DFT results

Compound & Symmetry & Case & Method & Result & measured \\
\hline
tetragonal Hf2 N3 Sc1 & I4/mmm & (110) slab & r2SCAN & vacuum work function 1.88 eV & - \\
Zn4TiMo6N12 & P312 & - & r2SCANh & formation enthalpy -0.58 eV per atom & - \\
monoclinic As4 Gd2 Sr1 Th1 & P2/c & - & r2SCAN & atomic volume 27.5 Å3/atom & - \\
monoclinic Fe1 K1 O4 Pt1 & P2/m & - & r2SCAN+U & maximum atomic magnetic moment μ_max 4.03 μ_B; magnetization 0.00 T; ferromagnetic stabilization energy relative to the lowest competing magnetic order -2 meV per magnetic atom & - \\
tetragonal Cs1 Cu1 O1 & I4/mmm & temperature: 300 & HSE06 & component of the lattice thermal conductivity tensor along c at 300 K (DFT-HSE06, BTE) 0.87 W/(m K) & - \\
triclinic K3V5O14 (potassium pentavanadate) & P-1 & - & r2SCAN+rVV10 & calculated density 2.90 g/cm³; formation energy with respect to competing phases 44 meV atom⁻¹; atomisation energy per atom 5.59 eV per atom & - \\
MgAl2SiN4 & Pmn21 & - & G₀W₀@r2SCAN & theoretical G0W0+SOC direct band gap 6.56 eV; theoretical energy difference between the lowest direct and fundamental quasiparticle gaps (G₀W₀ including spin–orbit coupling) 0.16 eV & - \\
LaCuZnP2 & P3m1 & temperature: 900, bands: hse06, carriers: electrons, doping: 19 & AMSET without the carriers' screening of phonons (r2SCAN's bands fitted to HSE06's, with spin-orbit coupling) & AMSET electron drift mobility at T = 900 K 43 cm² V⁻¹ s⁻¹; electron mobility μ_e at 900 K along the second-highest-mobility axis (AMSET) 39 cm² V⁻¹ s⁻¹; ratio of POP to total scattering rate for electrons in the pristine crystal at T = 900 K 85 %; intrinsic electron–polar-phonon scattering rate at 900 K 86.8 per ps; AMSET-calculated mobility at 900 K for an electron concentration of 10¹⁹ cm⁻³ 41 cm² V⁻¹ s⁻¹; σ (AMSET, n_e = 10¹⁹ cm⁻³, T = 900 K) 84 S/cm & - \\
hexagonal barium aluminate & P6_3 & temperature: 600 & Boltzmann equation in r2SCAN & mean relative spectral width of the phonon modes at 600 K from Boltzmann transport theory at the r²SCAN level 12.60 % & - \\
trigonal B9 Be1 Nb1 Ti1 Zr3 & P3m1 & - & r2SCAN & bulk modulus 243 GPa & - \\
tetragonal BiCuOSe (bismuth copper oxyselenide) & P4/nmm & - & r2SCAN+rVV10 & shear modulus of elasticity 37 GPa; modulus of elasticity in tension 97 GPa & Young's modulus 78.8 GPa (polycrystal, 298 K, ultrasonic pulse echo) \\
NiIr2 & Pnma & - & r2SCAN & formation enthalpy 0.06 eV per atom & - \\